tetragonal zirconium germanate [I4_1/amd, No. 141], under biaxial strain of -1% in the (001) plane | r²SCAN | strain perpendicular to the (001) plane 0.697 %
monoclinic YK2BiSeS3 [Pm, No. 6] | PET-OMAD-S (machine-learned potential) (remark: without LO-TO splitting) | highest-frequency Γ mode without LO–TO splitting 246 cm⁻¹
orthorhombic magnesium zirconium nitride MgZrN2 [Pnma, No. 62], in the MgTiN2 lattice | r²SCAN | calculated smallest direct gap 1.692 eV
monoclinic zinc metaborate [C2/c, No. 15] | r²SCAN (remark: without LO-TO splitting) | highest-frequency Γ mode without LO–TO splitting 1135 cm⁻¹
orthorhombic MoCu5 intermetallic [Cmmm, No. 65] | r²SCAN | atomic volume 12.3 Å³ per atom
CdZn4Se5 [I-4m2] | GGA-PBEsol | formation energy -0.64 eV atom⁻¹
Sc4RhIn [P4/mmm] | MACE-MPA-0 (machine-learned potential) | formation energy -0.46 eV atom⁻¹
ferroelectric lithium tantalate, under biaxial strain of +1.6% in the (10-10) plane, other dimensions fixed | HSE | calculated smallest direct gap 5.308 eV [observed: unstrained LiTaO3 (R3c): smallest direct gap = 4.9 eV (298 K)]